Computed values

Formula	Space group	Method	Result
SrLaCuN2	Cmmm	r2SCAN	theoretical band gap 0.00 eV
hexagonal Ba₃MnAsF₅	P6₃mc, no. 186	r2SCAN+U	energy lowering from the most stable collinear to a spiral spin structure 4.0 meV per magnetic atom; turn angle per unit length of the magnetic spiral 545 ° per nm; spin-spiral wavelength λ 7 Å; deviation from collinearity of the nearest mutually rotated spins in the spin spiral 60 deg
Ni2Pd6Sb	C2/m	r2SCAN	D_calc 11.04 g cm⁻³; cohesive energy per atom 4.21 eV/atom; DOS at the Fermi level 0.574 per eV per atom
monoclinic InHfSbS₅	P2₁/m, no. 11	r2SCAN+rVV10	volume per atom 25.8 Å^3/atom